First-principles data

| Formula | Symmetry | System | Functional | Remark | Result |
|---|---|---|---|---|---|
| intermetallic NaBi₂ | Fd-3m, cubic | - | LDA | - | V/N 32.5 Å³/atom |
| cobalt platinum nickel silicide (CoPtNi₆Si₈) | Pm, monoclinic | -2% biaxial strain parallel to (001) | GFN1-xTB (tight binding) | doubtful: it relaxed to a cell whose proportions differ from the given one's by over 8% | strain energy Es 2.771 meV/atom; half-trace of the in-plane stress tensor (compression negative) -2.113 GPa |